Calculated properties

Compound & Case & Functional & Remark & Change in ionisation energy from the bare film (from the bulk band edge, mean of both faces) [eV] \\
\hline
unsupported (101) nanosheet comprising 8 cationic layers of orthorhombic Pbcn-HfO₂ & indexed with a = 4.9 Å, b = 5.7 Å, c = 5.2 Å, coverage of 3 H₂O per 41 Å² on each surface & one-shot HSE06 on r2SCAN+rVV10 orbitals and geometries & not checked against measurements; sensitive to the arrangement of H & -0.33 \\
Pca2_1 ZrO₂ (010) slab in vacuum (8 cation layers) & bulk P along [001], H₂O surface density of 2 per 27 Å² on each of the two faces & one-shot HSE06 on r2SCAN+rVV10 orbitals and geometries & not checked against measurements; sensitive to the arrangement of H & -0.41 \\
a free-standing (111) film of 5 cation layers cut from monoclinic (P21/c) Hf0.5Zr0.5O2 & Hf and Zr in alternate planes, with 1 HCl taken up on each face per 49 Å² cell & one-shot HSE06 on r2SCAN+rVV10 orbitals and geometries & not checked against measurements; sensitive to the arrangement of H & 0.82 \\
a free-standing (100) film of 6 cation layers cut from β (C2/m) Ga2O3 & indexed on a 12.2 × 3.0 × 5.8 Å cell, 2×1 cell, with 4 HF taken up on each face per 35 Å² cell & one-shot HSE06 on r2SCAN+rVV10 orbitals and geometries & not checked against measurements; some molecules are loosely bound and turn easily; sensitive to the arrangement of H & 1.00 \\